Calculated properties

Within r2SCAN+rVV10, C$_{15}$H$_{12}$N$_4$O$_2$ (P$\bar{1}$, No. 2) is found to have a ΔE$_{hull}$ of 215 meV per atom, a cohesive energy (E$_{coh}$) of 5.22 eV atom⁻¹ and a density of 1.45 g/cc.
Within HSE06 hybrid DFT, CoScO$_3$ (Pnma, No. 62) is found to have a calculated band-gap energy of 3.36 eV.
Within r2SCAN meta-GGA, LaZnSn (P63/mmc) is found to have an interband contribution to ε$_2$ at 0.5 eV of 6.7, an interband contribution to ε$_2$ at 0.75 eV of 5.2, an interband contribution to ε$_2$ at 1 eV of 7.9, an interband contribution to ε$_2$ at 1.25 eV of 19, an interband contribution to ε$_2$ at 1.5 eV of 33 and an interband contribution to ε$_2$ at 2 eV of 13.
Within r2SCAN meta-GGA, RuHgSrO5 (P6_3/m) is found to have an average Bader volume of Sr of 17.2 Å³, an average Bader volume of Hg of 19.3 Å³, an average Bader volume of Ru of 10.7 Å³ and an average Bader volume of O of 13.8 Å³.
Within r2SCAN meta-GGA, Ca2FeAuN (P4/mmm) is found to have a width of the hyperbolic region of 0.00 eV and an interband ε$_2$ averaged over 800–2500 nm of 10.
C$_{14}$H$_{26}$N$_2$O$_8$ (C2, No. 5) was studied in r2SCAN+rVV10, where its modulus of elasticity in shear equals 10.3 GPa, its elastic modulus equals 26.5 GPa, its ν equals 0.29, its density equals 1.42 g/cc, its modulus of hydrostatic compression equals 19.6 GPa and its universal anisotropy index (5G_V/G$_R$ + K$_V$/K$_R$ − 6) equals 1.2.
CsBiCo$_2$Br$_8$ (R$\bar{3}$, No. 148) was studied in r2SCAN+U+rVV10, where its basal-plane hole effective mass equals 4.7 m_0.
RhIrO$_4$ (I4$_1$md, No. 109) was studied in r2SCAN meta-GGA, where its V/N equals 10.5 Å^3/atom.